crystal; symmetry; case; theory; remark; result
argutite (GeO2); -; substitutional aluminum impurity at the germanium site complexed with a substitutional aluminum impurity at the germanium site, charge 0, spin 1, about Cs symmetry, nucleus: O with 1 Al at 1.98 Å and 2 Ge at 1.98 to 2.04 Å, 2.86 Å from the atom with the most spin; r2SCAN on HSE06 geometries; -; "C_Q(¹⁷O) -5.34 MHz; spin density integrated over the atom's Voronoi cell 0.546 electrons"
monoclinic HfO2; -; substitutional silicon impurity at the hafnium site complexed with a substitutional niobium impurity at the hafnium site, charge 0, spin 1/2, about C1 symmetry, nucleus: O with 2 Hf at 2.04 to 2.10 Å and 1 Nb at 2.07 Å, 2.07 Å from the atom with the most spin; r2SCAN on HSE06 geometries; -; "C_Q(¹⁷O) -1.36 MHz; spin density integrated over the atom's Voronoi cell 0.032 electrons"
α-Al2O3; R-3c; substitutional beryllium impurity at the aluminum site, charge +2, spin 3/2, about C3 symmetry, nucleus: O with 4 Al at 1.87 to 2.03 Å, 2.47 Å from the atom with the most spin, mean of 3 alike; r2SCAN on HSE06 geometries; -; "C_Q(¹⁷O) -1.18 MHz; spin density integrated over the atom's Voronoi cell 0.160 electrons"
m-ZrO2; -; substitutional scandium impurity at the zirconium site complexed with a substitutional niobium impurity at the zirconium site, charge +1, spin 1/2, about C1 symmetry, nucleus: O with 3 Zr at 2.06 to 2.23 Å, 2.61 Å from the atom with the most spin; r2SCAN on HSE06 geometries; a lower, rearranged state exists; "C_Q(¹⁷O) -2.07 MHz; spin density integrated over the atom's Voronoi cell 0.103 electrons"
sinoite (Si2N2O); -; substitutional bismuth impurity at the silicon site, charge 0, spin 1/2, about C1 symmetry, nucleus: O with 1 Si at 1.63 Å and 1 Bi at 2.10 Å, with the most spin; DFT-HSE06; the sign means little, as η is near 1; "C_Q(¹⁷O) 4.42 MHz; nuclear quadrupole coupling asymmetry η 0.92"
rutile TiO2; P42/mnm; Tc on Ti's site, charge -2, spin 3/2, about Cs symmetry, nucleus: O with 2 Ti at 1.86 to 1.95 Å and 1 Tc at 2.06 Å, 2.06 Å from the atom with the most spin, mean of 2 alike; r2SCAN on HSE06 geometries; this charge is never the stable one; "C_Q(¹⁷O) -2.52 MHz; spin density integrated over the atom's Voronoi cell 0.041 electrons"
HfSiO4; I41/amd; Y on Hf's site, charge 0, spin 1/2, about C1 symmetry, nucleus: O with 1 Si at 1.66 Å and 2 Hf at 2.11 to 2.82 Å, with the most spin; r2SCAN on HSE06 geometries; the defect's images may have set the spin's place; "C_Q(¹⁷O) -7.75 MHz; spin density integrated over the atom's Voronoi cell 0.483 electrons"
ZnO; -; substitutional sodium impurity at the zinc site complexed with a substitutional silver impurity at the zinc site, charge 0, spin 1, about Cs symmetry, nucleus: O with 3 Zn at 1.96 to 1.97 Å and 1 Ag at 2.13 Å, 2.13 Å from the atom with the most spin; r2SCAN on HSE06 geometries; -; "C_Q(¹⁷O) 1.99 MHz; spin density integrated over the atom's Voronoi cell 0.102 electrons"
low quartz (SiO2); -; substitutional tin impurity at the silicon site complexed with a substitutional germanium impurity at the silicon site, charge -1, spin 1/2, about C1 symmetry, nucleus: O with 1 Ge at 1.71 Å and 1 Sn at 2.08 Å, 2.08 Å from the atom with the most spin; PBEsol on HSE06 geometries; "a lower, rearranged state exists; the sign means little, as η is near 1"; C_Q(¹⁷O) 5.68 MHz
HfZrO4; Pc; substitutional strontium impurity at the hafnium site complexed with a substitutional strontium impurity at the hafnium site, polar orthorhombic phase, Hf and Zr in alternate (001) planes, charge -1, spin 1/2, about C1 symmetry, nucleus: O with 1 O at 2.06 Å, 2 Hf at 2.16 to 2.28 Å and 2 Zr at 2.16 to 2.38 Å, 2.06 Å from the atom with the most spin; r2SCAN on HSE06 geometries; this charge is never the stable one; "C_Q(¹⁷O) -5.51 MHz; spin density integrated over the atom's Voronoi cell 0.363 electrons"
MgO; -; substitutional titanium impurity at the magnesium site complexed with a substitutional lithium impurity at the magnesium site, charge 0, spin 1/2, about Cs symmetry, nucleus: O with 1 Ti at 1.97 Å, 4 Mg at 2.08 to 2.18 Å and 1 Li at 2.24 Å, 1.97 Å from the atom with the most spin; r2SCAN on HSE06 geometries; -; "C_Q(¹⁷O) 0.57 MHz; spin density integrated over the atom's Voronoi cell -0.011 electrons"
monoclinic InGaZnO4; P2/m; oxygen divacancy, Ga and Zn ordered in rows, charge +1, spin 1/2, on the O site with 3 In and 1 Zn at a mean 2.12 Å and the O site with 3 In and 1 Zn at a mean 2.12 Å, about C2h symmetry, nucleus: O with 1 Zn at 1.98 Å and 3 In at 2.15 to 2.17 Å, 3.91 Å from the atom with the most spin, mean of 4 alike; DFT-HSE06; "this charge is never the stable one; the sign means little, as η is near 1"; "C_Q(¹⁷O) 1.06 MHz; nuclear quadrupole coupling asymmetry η 0.98"